Calculated properties

With HSE12s, we obtain for Au2Sn (101) [I4/mmm, No. 139] (film thickness 13.6 Å) (remark: doubtful: it includes the strain energy of another functional's geometry) an E_surf of 0.67 J/m².
Calculations on TiCoPtGa (100) [I-4m2, No. 119] (film thickness 7.7 Å) with GGA-PBEsol yield a N(E) within ~0.2 eV of EF of 0.694 states/eV per atom.
With r²SCAN+SOC, we obtain for NbCuTe2 [P21/m, No. 11] a N(E) within ~0.2 eV of EF of 0.310 states/eV per atom.
Calculations on substitutional Br on the F site (site 1 of 6) in MgScAg2F7 [Imm2, No. 44] (1 of 28 replaced) with rev-vdW-DF2 (remark: doubtful: it includes the strain energy of another functional's geometry) yield an energy of substitution of 2.36 eV.
Calculations on substitutional Sn on the Al site (site 5 of 5) in La2AuAl7 [C222, No. 21] (1 of 21 replaced) with v2-sregTM yield a N(E) within ~0.4 eV of EF of 0.397 states/eV per atom.
Calculations on NiAs-type TiS (11-20) (film thickness 11.2 Å) with AM05 (remark: doubtful: it includes the strain energy of another functional's geometry) yield an E_surf of 1.43 J/m².
Calculations on a neutral missing Ti atom (site 2 of 3) in Ti3MoNi4Si4 [Pm, No. 6] (24-atom host supercell, chemical potentials taken from the elemental phases) with GGA-PBEsol yield a defect formation energy of 3.31 eV.
With r²SCAN, we obtain for Sc3GaN4 (010) [C2/m, No. 12] (film thickness 6.2 Å) a calculated band gap Eg of 1.78 eV.
With GGA-PBEsol, we obtain for the (11-20) surface of VWTaC3 [P3m1] (6.1 Å film) an E_surf of 3.13 J/m².
With MS-B86bl, we obtain for substitutional Cd on the Ag site in BaSrPdAg [F-43m, No. 216] (1 of 8 replaced) a N(E) within ~0.4 eV of EF of 0.554 states/eV per atom.
With GGA-PBEsol, we obtain for MgZn3Cd2S4Se2 [P1, No. 1] a harmonic mean of the directional hole effective masses of 0.376 m0, a median photon energy hν for optical transitions of 5.631 eV and an energy relative to the composition-weighted average of Mg2CdS2Se and Zn2CdS2Se in their Cmc21 forms of 3.541 meV per atom.
Calculations on substitutional P on the Te site (next to 6 Ge) in SnGe3STe3 [Pm, No. 6] (1 of 12 replaced) with r²SCAN yield a length of lattice vector a of 4.492 angstrom, a b lattice parameter of 8.158 angstrom, a cell parameter along the c axis of 6.032 angstrom, a mean distance between the dopant and its 6 nearest neighbours of 2.904 angstrom and a relative change in volume per atom of -2.079 %.
With PET-OMat-S (machine-learned potential), we obtain for TaCrFe2Ir12 [Pmm2] (remark: not the ground state) an isotropic shear modulus μ (Hill approximation) of 170.1 GPa, a VRH-averaged elastic modulus E of 419.7 GPa, a maximum phonon frequency at Γ (simulation cell) of 223.5 cm⁻¹, an energy relative to the composition-weighted average of CrFeIr6 and TaFeIr6 in their Pmma forms of 4.984 meV per atom, a ν (Hill average) of 0.233 and a polycrystalline P-wave velocity of 5.040 km s⁻¹.
Calculations on a neutral Nb-on-Ta antisite defect (site 2 of 3) in Ta6NbWC8 [Immm, No. 71] (32-atom host supercell, chemical potentials taken from the elemental phases) with LDA (remark: doubtful: it includes the strain energy of another functional's geometry) yield a defect formation energy of 0.09 eV.
Calculations on the (100) surface of LaGa3Al [I4mm] (9.0 Å film) with r²SCAN+SOC (remark: doubtful: it includes the strain energy of another functional's geometry) yield an E_surf of 0.70 J/m².
Calculations on Rh5CuAl4 (110) [P4/mmm, No. 123] (film thickness 8.4 Å) with GGA-PBEsol yield an E_surf of 2.23 J/m².
Calculations on ScHfIr2 [Cmmm, No. 65] with r²SCAN yield a length of lattice vector a of 4.415 angstrom, a b lattice parameter of 4.420 angstrom, a cell parameter along the c axis of 6.994 angstrom, a mass density of 14.79 g/cm³, a nearest-neighbor distance averaged over all atoms of 2.806 angstrom and an average distance between Hf and its 14 nearest neighbours of 2.990 angstrom.
Calculations on the (010) facet of suredaite (PbSnS3) (film thickness 3.9 Å) with r²SCAN yield an E_surf of 0.19 J/m².
With r²SCAN, we obtain for LiInMn4Rh6 [I4/mmm] a magnetization M of 1.37 μ_B/atom.
Calculations on Be2Si2PSbAs2 [P1, No. 1] with rSCAN yield a calculated band gap Eg of 0.49 eV.
Calculations on LiCaCoH6 [F-43m] with HSE06 yield a length of lattice vector a of 6.750 angstrom, a mass density of 2.419 g/cm³, a nearest-neighbor distance averaged over all atoms of 1.721 angstrom and a shortest interatomic distance d_min of 1.529 angstrom.
With GGA-PBEsol, we obtain for NaLi3H4Se4 [P2, No. 3] an average distance between Li and its 4 nearest neighbours of 2.624 angstrom and an average distance between Na and its 4 nearest neighbours of 2.828 angstrom.
With PBEsol+DMFT, we obtain for WCrFeAl [F-43m, No. 216] a maximum PM-phase persistent d-shell moment of 0.595 μ_B and a largest instantaneous d-shell magnetic moment of 1.926 μ_B.
Calculations on In5Bi [R32] with r²SCAN+SOC (remark: doubtful: it includes the strain energy of another functional's geometry) yield a formation energy per atom of 0.04 eV/atom.
Calculations on ZnTe [R-3m, No. 166] with r²SCAN+D3(BJ) yield a length of lattice vector a of 4.275 angstrom and a cell parameter along the c axis of 21.12 angstrom.
With BEEF-vdW, we obtain for Ti2Ga3 (110) [P4/m, No. 83] (film thickness 4.4 Å) a N(E) within ~0.2 eV of EF of 1.382 states/eV per atom.
With r²SCAN+SOC, we obtain for CaF2-type PtAl2 (311) (film thickness 7.1 Å) a N(E) within ~0.2 eV of EF of 0.504 states/eV per atom.
Calculations on substitutional Cd on the Zn site in Au2ZnAt4 [P-42m, No. 111] (1 of 4 replaced) with PBEsol0 yield a calculated maximum gap around the Fermi energy of 1.602 eV and a calculated energy of the lowest unoccupied state relative to the highest occupied state of 1.602 eV.
Calculations on a neutral missing Au atom in Au2Sn3 [P63/mmc, No. 194] (supercell of 40 atoms, under tin-rich conditions) with LAK (remark: doubtful: it includes the strain energy of another functional's geometry) yield a defect formation energy of 0.21 eV.
Calculations on Ti6MoCu (100) [I4/mmm, No. 139] (film thickness 4.3 Å) with GGA-PBEsol yield a workfunction of 4.15 eV.
With HSE06, we obtain for Hg3Zn2Se2Te3 (010) [Cm, No. 8] (film thickness 8.7 Å) a calculated Eg (direct) of 1.701 eV.
Calculations on substitutional Ta on the Hf site (6-fold site) in Hf3Ge2 [P4/mbm, No. 127] (x_Ta = 16.7%) with PBEsol+SOC yield a N(E) within ~0.4 eV of EF of 0.604 states/eV per atom.